TS geometry for migration of atomic nitrogen into the ZrSi2(021) surface terminated by Si, axes c < a < b, the most weakly bound atom of an adsorbed layer of 4.9 N atoms/nm² (3 per cell), with the others left on the surface, between its most stable site on the surface and that up to 2.58 Å deep by rev-vdW-DF2 (remark: the highest saddle may be that of a move along the surface) -> height of N above the clean surface's top atoms -0.32 Å, distance from N to the nearest Si 1.74 Å, distance from N to the nearest Zr 2.09 Å, distance from N to the nearest other N of the layer 3.48 Å, Bader charge of N -1.97 e
N occupying a subsurface interstitial site under ferromagnetic Ni(111), N in its lowest-energy position at 2.15–4.3 Å depth, 2.1 atoms nm⁻² by rev-vdW-DF2 -> height of N above the clean surface's top atoms -2.96 Å, distance from N to the nearest Ni 1.83 Å, Bader charge of N -0.95 e, change in the slab's magnetic moment -2.6 μB
one N atom replacing one Sc atom 2.6 Å under the Sc-terminated (010) face of ScSi, cell axes ordered c < a < b, N displaced from the lattice site after relaxation by rev-vdW-DF2 -> height of N above the clean surface's top atoms -3.13 Å, displacement of N from the lattice site 2.05 Å, distance from N to the nearest Si 1.92 Å, distance from N to the nearest Sc 2.12 Å, Bader charge of N -1.94 e, largest displacement of a host atom 0.28 Å
N in-diffusion saddle point for the mixed Co–Si termination of CoSi(100), 8 N adatoms per cell (10.3 per nm²), the least tightly bound one between its lowest-energy adsorbed and absorbed (up to 2.15 Å deep) states, the rest staying on the surface by rev-vdW-DF2 (remark: a whole plane shifted sideways, so it may depend on the slab's size; the saddle leads to a state with a displaced host atom) -> height of N above the clean surface's top atoms 0.73 Å, distance from N to the nearest Si 1.68 Å, distance from N to the nearest Co 1.89 Å, distance from N to the nearest other N of the layer 2.53 Å, Bader charge of N -1.87 e